Relaxed structures from a DFT study of an ordered monolayer of the carboxylic acid C13H26O2 (R-COOH → RCOO* + ½ H2, R = dodecyl) on bare Ru(10-10)

They can include metastable forms, forms that only their symmetry keeps from distorting, and reference structures, such as a clean host or a free molecule. Many lattices were held, and may come from another functional. Learned potentials proposed many of the starting structures, and made any amorphous part.

A slab (13 C, 25 H, 2 O and 16 Ru atoms), relaxed in rev-vdW-DF2 with the first 8 atoms held:
56
Lattice="5.394 0 0 0 4.2518 0 0 0 42" pbc="T T F"
Ru 0 1.063 1
Ru 2.697 1.063 1
Ru 1.349 3.189 1.779
Ru 4.045 3.189 1.779
Ru 1.349 1.063 3.336
Ru 4.045 1.063 3.336
Ru 0 3.189 4.114
Ru 2.697 3.189 4.114
Ru 0.001 1.067 5.727
Ru 2.697 1.067 5.728
Ru 1.347 3.182 6.492
Ru 4.047 3.181 6.501
Ru 1.348 1.049 8.02
Ru 4.047 1.047 8.018
Ru 2.707 3.21 8.782
Ru 5.384 3.21 8.793
O 2.908 2.873 10.801
O 5.172 2.88 10.822
C 4.034 2.666 11.371
H 2.278 0.853 12.552
H 4.77 1.279 12.779
C 4.029 2.1 12.771
C 2.658 1.623 13.249
H 1.939 2.459 13.187
H 4.441 2.871 13.452
H 0.917 4.115 14.506
H 3.409 0.219 14.724
C 2.704 1.071 14.674
C 1.336 0.626 15.193
H 0.636 1.484 15.159
H 3.117 1.841 15.357
H 4.958 3.142 16.466
C 1.378 0.063 16.613
H 2.065 3.448 16.646
H 4.715 0.515 17.119
C 0.007 3.897 17.146
H 1.817 0.821 17.293
H 3.624 2.17 18.432
H 0.732 2.458 18.592
C 0.052 3.332 18.565
C 4.076 2.924 19.107
H 3.396 3.798 19.081
H 0.503 4.085 19.242
H 2.309 1.196 20.421
C 4.129 2.363 20.528
H 4.808 1.489 20.552
H 2.081 2.832 21.049
C 2.763 1.961 21.083
H 4.587 3.118 21.198
H 0.993 0.235 22.413
H 3.514 0.556 22.544
C 2.823 1.419 22.512
C 1.455 1.005 23.054
H 0.764 1.863 23.089
H 3.267 2.187 23.173
H 1.53 0.591 24.072

A slab (16 Ru atoms), relaxed in rev-vdW-DF2 with the first 8 atoms held:
16
Lattice="5.394 0 0 0 4.2518 0 0 0 42" pbc="T T F"
Ru 0 1.063 1
Ru 2.697 1.063 1
Ru 1.349 3.189 1.779
Ru 4.045 3.189 1.779
Ru 1.349 1.063 3.336
Ru 4.045 1.063 3.336
Ru 0 3.189 4.114
Ru 2.697 3.189 4.114
Ru 0 1.062 5.724
Ru 2.697 1.063 5.723
Ru 1.349 3.189 6.483
Ru 4.045 3.189 6.482
Ru 1.349 1.063 8.054
Ru 4.046 1.063 8.053
Ru 0.002 3.186 8.732
Ru 2.696 3.19 8.733

A slab (13 C, 25 H, 2 O and 16 Ru atoms), relaxed in rev-vdW-DF2 with the first 8 atoms held:
56
Lattice="-2.697 4.2518 0 -2.697 -4.2518 0 0 0 42" pbc="T T F"
Ru -2.697 -3.189 1
Ru -2.697 1.063 1
Ru -4.045 -1.063 1.779
Ru -1.349 -1.063 1.779
Ru -4.045 1.063 3.336
Ru -1.349 1.063 3.336
Ru -2.697 -1.063 4.114
Ru -2.697 3.189 4.114
Ru -2.696 -3.197 5.72
Ru -2.697 1.055 5.72
Ru -1.347 -1.05 6.509
Ru -4.046 -1.049 6.493
Ru -4.044 1.077 8.018
Ru -1.349 1.098 8.01
Ru -2.687 -1.096 8.784
Ru -2.706 3.159 8.791
O -2.482 -0.675 10.792
O -2.915 3.579 10.805
C -1.355 -0.422 11.342
H -3.321 1.136 12.538
H -0.805 1.222 12.523
C -1.351 0.27 12.682
C -2.737 0.54 13.263
H -3.287 -0.414 13.373
H -0.724 -0.32 13.376
H -1.948 -2.121 14.512
H -2.118 2.215 14.487
C -2.665 1.258 14.609
C -4.038 1.534 15.221
H -4.582 0.576 15.346
H -2.062 0.66 15.32
H -0.731 -1.039 16.444
H -3.257 -1.128 16.472
C -1.275 -1.997 16.567
C -2.648 -1.725 17.18
H -3.19 -2.684 17.305
H -3.365 1.657 17.274
H -4.561 -0.129 18.442
H -2.037 -0.045 18.401
C -2.58 -1.004 18.525
C -3.952 -0.733 19.143
H -1.971 -1.602 19.232
H -1.799 2.56 19.261
H -3.162 -3.402 20.444
H -3.338 0.937 20.375
C -3.876 -0.025 20.495
C -5.243 0.235 21.129
H -3.258 -0.627 21.189
H -3.088 3.526 21.237
H -1.927 -2.367 22.381
C -2.464 -3.328 22.493
H -1.772 1.787 22.463
C -1.139 1.168 23.12
H -4.542 0.309 23.174
H -1.672 0.217 23.288
H -3.756 -2.57 24.091

A slab (13 C, 25 H, 2 O and 16 Ru atoms), relaxed in rev-vdW-DF2 with the first 8 atoms held:
56
Lattice="5.394 0 0 0 4.2518 0 0 0 42" pbc="T T F"
Ru 0 1.063 1
Ru 2.697 1.063 1
Ru 1.349 3.189 1.779
Ru 4.045 3.189 1.779
Ru 1.349 1.063 3.336
Ru 4.045 1.063 3.336
Ru 0 3.189 4.114
Ru 2.697 3.189 4.114
Ru 0.001 1.06 5.729
Ru 2.696 1.06 5.729
Ru 1.349 3.195 6.493
Ru 4.044 3.195 6.502
Ru 1.35 1.075 8.02
Ru 4.045 1.076 8.019
Ru 2.708 3.174 8.792
Ru 5.383 3.171 8.783
O 2.917 3.439 10.83
O 5.181 3.442 10.813
C 4.055 3.609 11.393
H 0.384 1.111 12.672
C 4.059 4.063 12.835
H 3.288 0.6 12.921
H 0.764 3.738 13.231
C 0.025 0.3 13.333
H 3.689 3.223 13.456
H 1.755 2.002 14.656
C 5.363 0.787 14.781
H 4.649 1.629 14.865
H 2.033 0.369 15.279
C 1.33 1.224 15.323
H 4.955 4.236 15.428
H 3.101 2.918 16.637
C 1.274 1.762 16.754
H 0.592 2.633 16.792
H 3.319 1.287 17.285
C 2.642 2.164 17.308
H 0.822 0.996 17.415
H 4.421 3.863 18.61
C 2.584 2.724 18.729
H 1.912 3.605 18.75
H 4.623 2.236 19.27
C 3.953 3.118 19.284
H 2.118 1.974 19.399
H 0.339 0.573 20.596
H 3.227 0.319 20.715
C 3.894 3.687 20.702
H 0.537 3.193 21.242
C 5.262 4.075 21.263
H 3.42 2.944 21.373
H 1.665 1.523 22.58
C 5.203 0.382 22.686
H 4.529 1.259 22.703
C 1.181 0.775 23.231
H 1.853 4.155 23.285
H 4.739 3.882 23.353
H 1.11 1.208 24.241

A slab (16 Ru atoms), relaxed in rev-vdW-DF2 with the first 8 atoms held:
16
Lattice="-2.697 4.2518 0 -2.697 -4.2518 0 0 0 42" pbc="T T F"
Ru -2.697 -3.189 1
Ru -2.697 1.063 1
Ru -4.045 -1.063 1.779
Ru -1.349 -1.063 1.779
Ru -4.045 1.063 3.336
Ru -1.349 1.063 3.336
Ru -2.697 -1.063 4.114
Ru -2.697 3.189 4.114
Ru -2.696 -3.19 5.718
Ru -2.697 1.062 5.718
Ru -4.045 -1.065 6.485
Ru -1.349 -1.064 6.485
Ru -4.045 1.06 8.048
Ru -1.349 1.062 8.049
Ru -2.696 -1.067 8.725
Ru -2.698 3.185 8.725

A slab (26 C, 50 H, 4 O and 40 Ru atoms), relaxed in rev-vdW-DF2 with the first 20 atoms held:
120
Lattice="2.697 8.5036 0 -5.394 4.2518 0 0 0 42" pbc="T T F"
Ru 0 1.063 1
Ru -2.697 5.315 1
Ru 0 5.315 1
Ru -2.697 9.566 1
Ru 0 9.566 1
Ru -4.045 3.189 1.779
Ru -1.348 3.189 1.779
Ru -4.045 7.441 1.779
Ru -1.349 7.441 1.779
Ru 1.348 7.441 1.779
Ru -1.349 1.063 3.336
Ru -4.045 5.315 3.336
Ru -1.349 5.315 3.336
Ru 1.349 5.315 3.336
Ru -1.349 9.566 3.336
Ru -2.697 3.189 4.114
Ru 0 3.189 4.114
Ru -2.697 7.441 4.114
Ru 0 7.441 4.114
Ru -2.697 11.692 4.114
Ru 0 1.059 5.725
Ru -2.696 5.32 5.716
Ru 0.002 5.328 5.723
Ru -2.697 9.574 5.721
Ru -0.002 9.57 5.72
Ru -1.343 3.174 6.487
Ru -4.051 7.436 6.489
Ru -1.348 7.432 6.506
Ru 1.349 7.435 6.503
Ru -1.35 11.687 6.51
Ru -4.051 5.306 8.028
Ru -1.344 5.295 8.014
Ru 1.348 5.309 8.029
Ru -1.346 9.544 8.031
Ru 1.346 9.544 8.031
Ru 0 3.192 8.722
Ru -2.684 3.23 8.77
Ru -2.71 7.47 8.79
Ru -0.018 7.476 8.801
Ru -2.682 11.698 8.802
O -2.864 3.073 10.813
O -2.514 6.967 10.791
O -0.251 6.981 10.789
O -2.422 11.374 10.837
C -1.381 6.701 11.326
C -1.275 11.307 11.399
H -0.484 4.148 11.947
H -0.082 9.054 12.25
H 0.692 5.335 12.529
C -0.3 4.897 12.742
C -1.369 5.994 12.658
H -1.766 1.874 12.81
H -2.378 5.585 12.83
C -1.188 10.826 12.826
C -0.017 9.851 13.013
H -2.151 10.36 13.09
H -1.189 6.75 13.446
H 0.641 2.365 13.494
H -3.762 3.202 13.488
H 1.055 7.435 13.774
C -0.302 4.217 14.111
H -3.623 7.85 14.061
C 0.779 3.148 14.267
H -1.295 3.763 14.299
H 2.115 8.697 14.398
C 0.017 9.226 14.405
C 1.14 8.201 14.568
H -0.957 8.74 14.619
H -0.169 4.983 14.9
H -3.62 4.921 15.1
H 0.125 10.018 15.172
H -3.263 9.953 15.348
C 0.784 2.514 15.659
H -2.524 6.18 15.68
H -0.204 2.053 15.855
C -3.516 5.719 15.863
C 1.136 7.53 15.941
H -2.17 11.207 15.945
H 0.149 7.056 16.115
C -3.158 10.738 16.122
H 0.897 3.31 16.421
H -2.533 3.249 16.711
H 1.234 8.304 16.728
H -2.175 8.25 16.942
H -1.445 4.512 17.291
C -3.532 5.091 17.256
H -4.521 4.627 17.437
C -2.435 4.048 17.472
H -1.083 9.513 17.517
C -3.169 10.089 17.506
H 1.236 5.37 17.685
C -2.069 9.047 17.705
H -3.433 5.89 18.017
H -1.46 1.576 18.337
H -3.069 10.877 18.279
H -1.083 6.575 18.547
H -0.37 2.844 18.903
C -2.457 3.424 18.868
H -3.445 2.958 19.045
C -1.361 2.383 19.09
H 0.011 7.843 19.108
C -2.075 8.419 19.098
C -0.975 7.378 19.303
H -3.063 7.954 19.287
H -2.361 4.224 19.627
H -1.971 9.217 19.859
H 2.329 8.41 19.982
H 0.04 4.903 20.164
C -1.38 1.773 20.492
H -4.674 5.433 20.571
C -0.279 0.734 20.707
C -0.975 6.759 20.702
H 0.329 9.815 20.673
H 1.126 6.176 20.76
C 0.131 5.723 20.897
H -1.962 6.295 20.893
H -1.279 2.581 21.24
H -0.869 7.563 21.455
H -0.318 0.299 21.718
H 0.101 5.277 21.903

A slab (26 C, 50 H, 4 O and 40 Ru atoms), relaxed in rev-vdW-DF2 with the first 20 atoms held:
120
Lattice="2.697 8.5036 0 -5.394 4.2518 0 0 0 42" pbc="T T F"
Ru 0 1.063 1
Ru -2.697 5.315 1
Ru 0 5.315 1
Ru -2.697 9.566 1
Ru 0 9.566 1
Ru -4.045 3.189 1.779
Ru -1.348 3.189 1.779
Ru -4.045 7.441 1.779
Ru -1.349 7.441 1.779
Ru 1.348 7.441 1.779
Ru -1.349 1.063 3.336
Ru -4.045 5.315 3.336
Ru -1.349 5.315 3.336
Ru 1.349 5.315 3.336
Ru -1.349 9.566 3.336
Ru -2.697 3.189 4.114
Ru 0 3.189 4.114
Ru -2.697 7.441 4.114
Ru 0 7.441 4.114
Ru -2.697 11.692 4.114
Ru 0.001 1.057 5.721
Ru -2.697 5.303 5.723
Ru -0.001 5.311 5.716
Ru -2.696 9.572 5.725
Ru 0.002 9.564 5.721
Ru -4.045 3.196 6.504
Ru -1.349 3.197 6.506
Ru -4.039 7.446 6.491
Ru 1.35 7.446 6.51
Ru -1.354 7.456 6.489
Ru -1.353 1.085 8.03
Ru -4.046 5.323 8.029
Ru -1.351 5.335 8.013
Ru 1.354 5.323 8.028
Ru -1.346 9.591 8.033
Ru -2.697 7.439 8.726
Ru -2.68 3.156 8.801
Ru 0.013 3.159 8.789
Ru -0.013 7.401 8.773
Ru -2.713 11.688 8.805
O -2.443 3.673 10.781
O -0.179 3.672 10.786
O 0.166 7.568 10.815
O 2.421 7.769 10.839
C -1.312 3.952 11.316
C 1.274 7.841 11.4
H -2.21 6.514 11.924
H 0.105 10.116 12.245
H -3.385 5.321 12.498
C -1.322 4.672 12.64
C -2.397 5.764 12.718
H -0.315 5.087 12.806
C 1.185 8.329 12.825
H -0.929 8.803 12.791
C 0.024 9.318 13.005
H 2.152 8.787 13.091
H -1.496 3.922 13.436
H 1.049 7.454 13.49
H -3.371 8.282 13.473
H -3.75 3.226 13.773
H -4.486 7.034 14.036
C -2.406 6.441 14.087
C -3.5 7.496 14.244
H -1.419 6.907 14.279
C -0.015 9.937 14.399
H -2.114 10.461 14.385
H -1.74 1.92 14.617
C -1.14 10.959 14.563
H -2.531 5.671 14.874
H 0.89 5.717 15.084
H -0.124 9.14 15.162
H -4.839 4.948 15.351
C -3.511 8.125 15.638
H -0.204 4.453 15.656
C 0.786 4.916 15.843
H -2.525 8.589 15.838
C -3.843 3.118 15.94
H 2.16 7.94 15.94
H -2.858 3.593 16.121
C -4.946 4.16 16.123
H -3.623 7.326 16.397
H -0.208 7.379 16.697
H -1.246 10.842 16.721
H -0.55 2.386 16.947
C 0.795 5.538 17.239
H -1.294 6.107 17.261
H 1.781 6.006 17.426
C -4.942 4.803 17.509
C -0.308 6.574 17.453
H 1.061 9.62 17.519
C -0.652 1.588 17.708
H -3.955 5.274 17.692
H 0.696 4.736 17.997
H -5.04 4.011 18.278
H -1.309 9.033 18.321
H -1.66 4.051 18.555
C -0.302 7.19 18.852
H -2.394 7.75 18.865
H 0.681 7.664 19.041
C -0.651 2.214 19.103
H -2.741 2.773 19.117
C -1.411 8.219 19.068
H 0.333 2.688 19.292
C -1.759 3.246 19.31
H -0.399 6.385 19.606
H -0.748 1.414 19.863
H -2.444 10.676 19.958
H -2.802 5.707 20.176
C -1.417 8.821 20.474
H -3.524 9.385 20.524
C -1.761 3.863 20.709
H -0.436 9.293 20.671
C -2.533 9.844 20.678
H -3.869 4.42 20.777
H -0.779 4.339 20.897
C -2.879 4.886 20.91
H -1.519 8.007 21.215
H -1.855 3.058 21.461
H -2.515 10.274 21.691
H -2.85 5.332 21.916

A slab (26 C, 50 H, 4 O and 40 Ru atoms), relaxed in rev-vdW-DF2 with the first 20 atoms held:
120
Lattice="2.697 8.5036 0 -5.394 4.2518 0 0 0 42" pbc="T T F"
Ru 0 1.063 1
Ru -2.697 5.315 1
Ru 0 5.315 1
Ru -2.697 9.566 1
Ru 0 9.566 1
Ru -4.045 3.189 1.779
Ru -1.348 3.189 1.779
Ru -4.045 7.441 1.779
Ru -1.349 7.441 1.779
Ru 1.348 7.441 1.779
Ru -1.349 1.063 3.336
Ru -4.045 5.315 3.336
Ru -1.349 5.315 3.336
Ru 1.349 5.315 3.336
Ru -1.349 9.566 3.336
Ru -2.697 3.189 4.114
Ru 0 3.189 4.114
Ru -2.697 7.441 4.114
Ru 0 7.441 4.114
Ru -2.697 11.692 4.114
Ru -0.001 1.072 5.724
Ru -2.698 5.321 5.721
Ru -0.002 5.319 5.719
Ru -2.696 9.564 5.725
Ru 0 9.572 5.717
Ru -1.349 3.182 6.505
Ru -4.047 7.435 6.502
Ru -1.348 7.436 6.51
Ru 1.35 7.427 6.489
Ru -1.352 11.688 6.492
Ru -4.045 5.3 8.026
Ru -1.35 5.295 8.029
Ru 1.348 5.302 8.029
Ru 1.35 9.541 8.015
Ru -1.349 9.562 8.031
Ru -2.698 11.696 8.732
Ru -2.702 3.218 8.804
Ru -0.007 3.235 8.783
Ru -2.689 7.447 8.782
Ru 0.004 7.465 8.791
O -0.177 2.654 10.744
O -2.441 2.671 10.788
O -2.511 7.268 10.83
O -0.246 7.302 10.845
C -1.298 2.289 11.24
C -1.385 7.205 11.43
H -4.907 4.482 11.761
H 0.657 9.035 12.071
C -1.301 1.297 12.369
H 0.059 5.343 12.613
C 0.033 0.626 12.69
H -1.613 4.788 12.808
C -1.373 6.94 12.915
H -4.645 5.619 13.09
C -0.869 5.511 13.191
H 1.829 7.248 13.234
H -1.722 1.791 13.262
H -2.388 7.087 13.317
H -1.086 11.131 13.287
H -0.695 7.667 13.395
C 2.507 7.995 13.693
H 0.807 3.667 14.25
C -1.618 11.541 14.166
H -0.834 3.11 14.6
H -3.633 3.776 14.634
H 1.973 8.393 14.578
C -0.594 5.253 14.672
H -2.543 9.649 14.671
C -0.065 3.841 14.913
H 0.143 5.993 15.04
H -0.056 9.344 14.989
C -1.925 10.424 15.169
H -1.517 5.412 15.265
C -0.691 9.769 15.788
H -3.717 6.179 15.851
H -2.553 10.836 15.984
H 0.027 1.41 16.226
H -1.633 7.884 16.288
H -0.077 10.543 16.289
C 0.337 3.547 16.356
C -4.567 6.363 16.54
H 0.854 7.609 16.628
H 1.129 4.253 16.673
C -1.028 8.664 16.791
H -0.527 3.73 17.027
H -2.819 4.404 17.43
C 0.205 8.021 17.425
H -1.672 9.081 17.59
H -4.47 3.896 17.812
H -0.723 6.128 17.915
H 0.805 8.803 17.932
C -4.138 6.03 17.967
C -3.662 4.586 18.126
H 1.752 5.855 18.278
H -3.33 6.72 18.279
C -0.129 6.913 18.424
H 0.412 1.965 18.659
H -1.9 2.623 18.996
C 1.103 6.279 19.069
H -0.784 7.323 19.219
H -0.847 10.611 19.395
C -3.223 4.243 19.549
H 0.186 4.389 19.575
H 1.703 7.065 19.567
C -2.737 2.802 19.701
H -2.419 4.937 19.862
H -2.72 8.393 19.993
C 0.763 5.185 20.082
H -4.065 4.418 20.246
H -0.956 0.816 20.574
C -3.395 8.833 20.746
H 0.092 5.605 20.856
H 0.094 8.806 21.005
C -2.281 2.458 21.119
C 0.897 9.518 21.256
H -2.824 9.601 21.295
H -1.472 3.151 21.417
H -3.661 8.037 21.46
H -3.115 2.642 21.822
H 1.236 9.295 22.28

A slab (40 Ru atoms), relaxed in rev-vdW-DF2 with the first 20 atoms held:
40
Lattice="2.697 8.5036 0 -5.394 4.2518 0 0 0 42" pbc="T T F"
Ru 0 1.063 1
Ru -2.697 5.315 1
Ru 0 5.315 1
Ru -2.697 9.566 1
Ru 0 9.566 1
Ru -4.045 3.189 1.779
Ru -1.348 3.189 1.779
Ru -4.045 7.441 1.779
Ru -1.349 7.441 1.779
Ru 1.348 7.441 1.779
Ru -1.349 1.063 3.336
Ru -4.045 5.315 3.336
Ru -1.349 5.315 3.336
Ru 1.349 5.315 3.336
Ru -1.349 9.566 3.336
Ru -2.697 3.189 4.114
Ru 0 3.189 4.114
Ru -2.697 7.441 4.114
Ru 0 7.441 4.114
Ru -2.697 11.692 4.114
Ru 0 1.063 5.714
Ru -2.696 5.315 5.714
Ru 0 5.315 5.715
Ru -2.696 9.567 5.715
Ru 0 9.567 5.715
Ru -4.045 3.189 6.49
Ru -1.348 3.189 6.49
Ru -4.046 7.441 6.49
Ru -1.348 7.44 6.49
Ru 1.349 7.441 6.49
Ru -1.349 1.063 8.048
Ru -4.045 5.315 8.05
Ru -1.348 5.315 8.049
Ru 1.349 5.315 8.049
Ru -1.348 9.567 8.049
Ru -2.698 3.19 8.731
Ru 0 3.19 8.731
Ru -2.697 7.443 8.733
Ru 0 7.443 8.733
Ru -2.697 11.693 8.732
